First-principles data

Task: estimate the DFT-PBEsol result for a SrCdF4(11-20) slab in R-3m (7.9 Å thin film).
Answer: ionization potential 6.71 eV

Task: estimate the DFT-PBEsol result for the (100) surface of HfZrO4 in C2/m (17.7 Å film) (remark: doubtful: the cells may differ in a second way, such as a distortion that only some of them made, so their differences needn't come from the stated change).
Answer: ionization potential 6.79 eV